Computed values

B$_3$Sb$_2$As (space group Imm2, no. 44), ε$_{biax}$ = +1.5% in the (001) plane; LDA; mean atomic volume: 16.3 A^3/atom